First-principles data

We ran r²SCAN on an O atom (bonded to 2 In and 1 Ga at 1.80 to 2.22 Å) in amorphous In-Ga-O with In:Ga = 1:2 (no defects, quench #3) (remark: such values missed their lab check; a learned potential made the glass; the sign means little, as η is near 1) and found that its ¹⁷O NMR quadrupolar coupling parameter C_Q is 3.90 MHz and its quadrupolar asymmetry is 0.98.

When an O atom (bonded to 1 In and 2 Ga at 1.81 to 2.08 Å) in amorphous In-Ga oxide (In:Ga = 1:5) (defect-free, quenched sample 8) is calculated with r²SCAN (remark: such values missed their lab check; a learned potential made the glass), the ¹⁷O NMR quadrupolar coupling parameter C_Q is 6.08 MHz and the quadrupolar asymmetry is 0.69.

We ran HSE06 on r2SCAN geometries on an O atom (bonded to 3 In and 1 Zn; 3.75 Å from the defect) at interstitial H (charge +1; as a hydroxyl; nearest metals In at 2.6 Å, In at 2.7 Å, In at 2.7 Å, Zn at 2.9 Å and Ga at 2.9 Å) in non-crystalline In–Ga–Zn oxide with [In]:[Ga]:[Zn] = 5:1:6 (remark: such values missed their lab check; a learned potential made the glass; includes a lasting rearrangement of the glass) and found that its ¹⁷O NMR quadrupolar coupling parameter C_Q is 3.15 MHz.

We ran LAK on r2SCAN geometries on an O atom (neighbours Ga at 1.83 Å (which has 4 O), Ga at 1.85 Å (4 O), Ga at 1.86 Å (5 O); 2.79 Å from the defect) at an O vacancy (charge +2; the missing O was bonded to 2 Ga; nearest metals Ga at 2.5 Å, Ga at 2.9 Å, Ga at 3.2 Å, Ga at 3.4 Å and Ga at 3.6 Å) in glassy Ga₂O₃ (remark: such values missed their lab check; a learned potential made the glass; includes a lasting rearrangement of the glass) and found that its ¹⁷O NMR quadrupolar coupling parameter C_Q is 6.13 MHz and its quadrupolar asymmetry is 0.35.

We ran LAK on r2SCAN geometries on an O atom (bonded to 1 In, 1 Ga and 1 Zn; 2.90 Å from the defect) at an O vacancy holding one H (charge +1; as H on metal; the missing O was bonded to 4 In; nearest metals In at 2.1 Å, In at 2.2 Å, In at 2.6 Å, In at 2.6 Å and In at 3.7 Å) in non-crystalline In–Ga–Zn oxide with [In]:[Ga]:[Zn] = 3:1:1 (remark: such values missed their lab check; a learned potential made the glass) and found that its ¹⁷O NMR quadrupolar coupling parameter C_Q is 4.18 MHz.

We ran HSE06 on r2SCAN geometries on an O atom (bonded to 1 In and 2 Ga; 2.74 Å from the defect) at an O vacancy with one H 2.4 Å away (charge -1; as H on metal; the missing O was bonded to 1 Ga and 2 Zn; the metals nearest to the vacant site are Zn at 1.5 Å, Ga at 1.6 Å, Zn at 1.6 Å, Zn at 3.5 Å and Ga at 3.6 Å) in amorphous InGaZnO4 of low density (5.24 g/cm³) (remark: such values missed their lab check; a learned potential made the glass; metals trap two of the electrons, and in HSE06 such forms are almost never as stable as charge +1) and found that its ¹⁷O NMR quadrupolar coupling parameter C_Q is 5.88 MHz.

When an O atom (bonded to 1 In and 2 Zn; 3.79 Å from the defect) at interstitial H (charge -1; as a hydroxyl; nearest metals Zn at 2.5 Å, Zn at 2.6 Å, In at 2.7 Å, In at 2.8 Å and In at 2.9 Å) in amorphous In-Zn oxide (In:Zn = 2:1) is calculated with HSE06 on r2SCAN geometries (remark: such values missed their lab check; a learned potential made the glass; metals trap two of the electrons, and in HSE06 such forms are almost never as stable as charge +1; includes a lasting rearrangement of the glass), the ¹⁷O NMR quadrupolar coupling parameter C_Q is -2.61 MHz.

When an O atom (bonded to 1 In, 2 Ga and 1 Zn; 3.87 Å from the defect) at an O vacancy (charge +2; the missing O was bonded to 3 Ga; nearest metals Ga at 2.3 Å, Ga at 2.3 Å, Ga at 2.9 Å, Zn at 3.0 Å and Ga at 3.0 Å) in non-crystalline In–Ga–Zn oxide with [In]:[Ga]:[Zn] = 1:4:1 is calculated with LAK on r2SCAN geometries (remark: such values missed their lab check; a learned potential made the glass; includes a lasting rearrangement of the glass), the ¹⁷O NMR quadrupolar coupling parameter C_Q is -2.47 MHz.